Simulation summary

HSE06 predicts that oxygen vacancy with incorporated hydrogen near the interface between amorphous HfO$_2$ and the amorphous InGa$_3$Zn$_2$O$_8$ beneath it (a-HfO$_2$ side of interface 1, d = 5.8 Å) (remark: one site in one model; a lower structure may be missing; the passivant doesn't stay bonded at the defect; not checked against measurements) has a ΔE$_{pass}$ relative to H$_2$ molecules, E$_F$ at mid-gap of a-InGa$_3$Zn$_2$O$_8$ (negative = exothermic) of -2.05 eV. HSE06 predicts that Ge_Ga with an additional H near the a-SiO$_2$/a-InGaZnO$_4$ interface, model 2 (a-InGaZnO$_4$ side of interface 1, d = 4.1 Å) (remark: one site in one model; not checked against measurements) has a ΔE$_{pass}$ relative to H$_2$ molecules, E$_F$ at mid-gap of a-InGaZnO$_4$ (negative = exothermic) of -1.62 eV. HSE06 predicts that oxygen vacancy with incorporated hydrogen near the interface between amorphous HfO$_2$ and the amorphous InGaZnO$_4$ beneath it (a-HfO$_2$ side of interface 1, d = 1.9 Å) (remark: one site in one model; includes a wider rearrangement of the stack; a lower structure may be missing; the passivant doesn't stay bonded at the defect; not checked against measurements) has a ΔE$_{pass}$ relative to H$_2$ molecules, E$_F$ at mid-gap of a-InGaZnO$_4$ (negative = exothermic) of -3.01 eV. r2SCAN gives oxygen vacancy with incorporated hydrogen near the interface between amorphous Al$_2$O$_3$ and the amorphous InGa$_3$Zn$_2$O$_8$ beneath it (a-Al$_2$O$_3$ side of interface 2, d = 0.4 Å) (remark: one site in one model; includes a wider rearrangement of the stack; a lower structure may be missing; the passivant doesn't stay bonded at the defect; not checked against measurements) a ΔE$_{pass}$ relative to H$_2$ molecules, E$_F$ at mid-gap of a-InGa$_3$Zn$_2$O$_8$ (negative = exothermic) of -1.19 eV. HISS gives oxygen vacancy with incorporated hydrogen near the interface between amorphous Al$_2$O$_3$ and the amorphous In$_3$GaZn$_2$O$_8$ beneath it (a-In$_3$GaZn$_2$O$_8$ side of interface 1, d = 0.4 Å) (remark: one site in one model; a lower structure may be missing; the passivant doesn't stay bonded at the defect; its depth differs with its charge; not checked against measurements) a ΔE$_{pass}$ relative to H$_2$ molecules, E$_F$ at mid-gap of a-In$_3$GaZn$_2$O$_8$ (negative = exothermic) of -1.73 eV. HSE06 gives O-deficient site (V_O) with 2 H added, close to the a-HfO$_2$/a-In$_2$O$_3$ interface (a-In$_2$O$_3$ side of interface 1, d = 2.4 Å) (remark: one site in one model; a lower structure may be missing; the passivant doesn't stay bonded at the defect; a nearby site is lower; a lower state of another sort isn't counted; not checked against measurements) a ΔE$_{pass}$ relative to H$_2$ molecules, E$_F$ at mid-gap of a-In$_2$O$_3$ (negative = exothermic) of -2.98 eV. HSE06 gives a •Si≡C3 center with H added close to the interface of SiO$_2$ with (11$\bar{2}$0)-oriented 4H-SiC (0.8 Å into the 4H-SiC from interface 2) (remark: one site in one model; a lower structure may be missing; this method missed its lab check) a passivation energy (negative if exothermic) relative to molecular H$_2$, for E$_F$ at the 4H-SiC mid-gap of -1.27 eV.